DFT results

When PdGa on GaAs(110) is calculated with r²SCAN with HSE06 band edges (remark: this method failed its lab check), the electron barrier height is 0.82 eV and the hole barrier height is 0.41 eV.
When a Pm-3m Ti3AlN(100)/P6_3/mmc NbSe2(0001) junction is calculated with r²SCAN+rVV10, the work of separation W_sep is 2.00 J/m2, the minimum atom–atom distance between film and substrate is 2.51 Å and the interfacial contact potential is -1.76 eV.
When a Cmcm BaPd(010)/F-43m CdTe(110) junction is calculated with r²SCAN+rVV10 (remark: this method failed a lab check: work of separation), the work of separation W_sep is 1.18 J/m2.
We ran r²SCAN+rVV10 on a Fm-3m NdSb(100)/Fd-3m Lu2Ti2O7(100) junction and found that its minimum atom–atom distance between film and substrate is 2.23 Å and its interface dipole is 0.30 eV.
When PtSTe on MoS2 is calculated with r²SCAN+rVV10 with HSE06 band edges (remark: this method failed a lab check: barrier for holes), the VBO (MoS2 relative to PtSTe) is -1.134 eV.
We ran r²SCAN+rVV10 on Fm-3m Ir(111) on Pm-3m PrB6(111) and found that its work of separation W_sep is 3.59 J/m2, its minimum atom–atom distance between film and substrate is 2.12 Å and its interfacial contact potential is 1.48 eV.
We ran r²SCAN with HSE06 band edges on the Na/β-Ga2O3(001) interface (remark: this method failed its lab check) and found that its electron barrier height is 0.94 eV and its hole barrier height is 3.24 eV.
When Cmcm ZrSi(111)/Fm-3m ZrO2(111) is calculated with r²SCAN+rVV10 with HSE06 band edges (remark: this method failed a lab check: a barrier's change between two metals on one substrate), the electron barrier height is 0.77 eV and the hole barrier height is 4.22 eV.
We ran r²SCAN+rVV10 with HSE06 band edges on ML MoSSe (Se side down) contacted by In(001) (remark: this method failed a lab check: a barrier's change between two contacts, against spectra) and found that its electron barrier height is 0.664 eV and its hole barrier height is 1.283 eV.
We ran HSE06 with spin–orbit coupling on the HgCdS (Hg fraction 0.125)/ZnCdS (Zn fraction 0.75) interface, strained to GaAs (001) and found that its CBO (Zn0.75Cd0.25S relative to Hg0.125Cd0.875S) is 0.877 eV, its VBO (Hg0.125Cd0.875S relative to Zn0.75Cd0.25S) is 0.066 eV, its calculated band gap Eg of Hg0.125Cd0.875S is 1.784 eV and its calculated band gap Eg of Zn0.75Cd0.25S is 2.727 eV.
When a P6_3/m Si3N4(0001)/Fm-3m Pd(111) junction is calculated with r²SCAN+rVV10 (remark: this method missed its lab check), the film material's bulk k-value (static, out-of-plane) is 7.77 and the bulk high-frequency dielectric constant of the film material along the film normal is 4.09.
When Fm-3m ScAs(100) on Pbcn CaNb2O6(100) is calculated with r²SCAN+rVV10 with HSE06 band edges (remark: this method failed a lab check: a barrier's change between two metals on one substrate), the electron barrier height is 1.82 eV and the hole barrier height is 3.47 eV.